Computed values

LAK on r²SCAN geometries run on amorphous In-Ga-Zn oxide (In:Ga:Zn = 1:1:2), O atom (bonded to 1 Ga and 2 Zn; 3.51 Å from the defect) at interstitial H (charge -1; as a hydroxyl; nearest metals Ga at 2.4 Å, In at 2.6 Å, Zn at 2.9 Å, Ga at 3.1 Å and Ga at 3.3 Å) (remark: such values missed their lab check; a learned potential made the glass; metals trap two of the electrons, and in HSE06 such forms are almost never as stable as charge +1; includes a lasting rearrangement of the glass) finished: NQCC C_Q for ¹⁷O = 3.80 MHz
r2SCAN run on InGaZnO4 (amorphous), O atom (bonded to 1 In, 1 Ga and 2 Zn; 2.87 Å from the defect) at an O vacancy (charge +2; the missing O was bonded to 1 In, 1 Ga and 2 Zn; nearest metals Zn at 2.2 Å, Zn at 2.4 Å, In at 2.4 Å, Ga at 3.0 Å and In at 3.6 Å) (remark: such values missed their lab check; a learned potential made the glass; includes a lasting rearrangement of the glass) finished: NQCC C_Q for ¹⁷O = 2.59 MHz, η_Q = 0.71
r²SCAN+rVV10 run on free-standing (111) slab of polar orthorhombic (Pca21) HfO2 with 5 cation layers, polar axis c, with 1 × (O²⁻ added on the positive face and O²⁻ taken off on the negative face) per 45 Å² cell (remark: not checked against measurements; includes the effect of the field from its faces' net charge) finished: excess stress per surface in the direction of the 7.11 Å cell edge (positive values tensile) = 7.27 N/m, surface excess stress per side of the slab, at right angles to the 7.11 Å cell axis (negative if compressive) = 2.37 N/m, excess shear stress abs(σ_12) per slab surface (axis 1 along the 7.11 Å lattice vector) = 0.02 N/m
ωB97M-V//ωB97X-D3(BJ) run on SnH2 + H2O dissociation channel of the isolated SnH2(OH2) molecule (remark: not checked against measurements) finished: BDE at 0 K = 0.48 eV
transition-state theory on rev-vdW-DF2//r²SCAN+rVV10 run on hydroxylated bixbyite Y2O3(111), with 3.1 bridging OH per nm², reaction O-H* + MoO2Cl2 → O-MoO2Cl* + HCl (first ligand exchange), 1.94 nm² cell (remark: r2SCAN+rVV10 missed its lab check on barriers; a higher saddle may lie on the way; a lower path may exist) finished: log10 k (s⁻¹) for barrier crossing from the adsorbed state, 100 °C = -9.2, log10 k (s⁻¹) for barrier crossing from the adsorbed state, 200 °C = -4.4, log10 k (s⁻¹) for barrier crossing from the adsorbed state, 300 °C = -1.3, log10 k (s⁻¹) for barrier crossing from the adsorbed state, 400 °C = 0.8
optB88-vdW//rev-vdW-DF2 run on Cu(111) with adsorbed CHCOH (remark: the same calculation in rev-vdW-DF2 missed its lab check) finished: E_ads (negative if bound) = -1.86 eV, reaction energy to form it from the gases CH4, H2O and H2 = 3.57 eV
r2SCAN run on a-InGaZnO (In:Ga:Zn = 2:1:1), Zn atom (bonded to 4 O at 1.93 to 2.02 Å), pristine structure from quench run 2 (remark: such values missed their lab check; a learned potential made the glass) finished: ⁶⁷Zn NQCC (C_Q) = -17.0 MHz, η_Q = 0.31
PBEsol on HSE06 geometries run on alpha-quartz silicon(IV) oxide, Si vacancy, charge -3, spin 1/2, about C1 symmetry, nucleus: Si with 4 O at 1.57 to 1.66 Å, 3.75 Å from the atom with the most spin (remark: HSE06, which gave the structure, may spread the hole too far; the isotropic part lacks core polarization) finished: ²⁹Si Fermi contact term = -29.2 MHz, anisotropic part b of the silicon-29 hyperfine interaction (where A∥ = a + 2b) = -4.98 MHz
rev-vdW-DF2 run on Se interstitial defect inside an unsupported 2H-WSe2 monolayer with 2% in-plane biaxial tensile strain (remark: the same atoms are lower as another defect; not checked against measurements) finished: neutral-state formation energy with the Se chemical potential set to elemental solid Se = 4.76 eV, defect formation energy in the neutral charge state, W-rich limit = 5.48 eV, defect formation energy in the neutral charge state, Se-rich limit = 4.76 eV
r2SCAN run on a regular In-O bond near the interface of amorphous SiO2 on amorphous InGaZnO4 (model 2), 0.4 Å into the amorphous SiO2 from interface 1, total charge 0, reaction: In-O + NH3 → In-NH2 + H-O (remark: one path at one site in one model; the bonds that change differ from those named; may include a change elsewhere in the stack; not checked against measurements) finished: initial-state energy, E_IS, with the lone neutral site and NH3 in the gas phase as the energy zero = -0.58 eV, transition-state energy, E_TS, with the bare neutral site and NH3 in the gas phase as the energy zero = 2.56 eV, final-state energy relative to the isolated neutral site and gas-phase NH3 = 2.17 eV
r2SCAN run on molybdenum monophosphide (P-6m2), Cu diffusion by exchange with a vacancy, substituting for P, as a complex with a vacant P site (remark: not checked against measurements; activation energies built on it missed their lab check) finished: migration barrier within the (001) plane = 1.92 eV, upper bound on the barrier to 3D long-range migration, E_m = 4.19 eV, highest transition-state energy among the impurity hops, referenced to the ground-state impurity–vacancy complex = 1.13 eV
LDA on r²SCAN+rVV10 geometries run on freestanding ZrO2 membrane with (100) faces and 6 cation layers, derived from the monoclinic P21/c polymorph, NH3 adsorbed on both faces, 2 per 28 Å² on each (remark: not checked against measurements; sensitive to the arrangement of H) finished: magnitude of the vacuum-level step across the film = 0.00 eV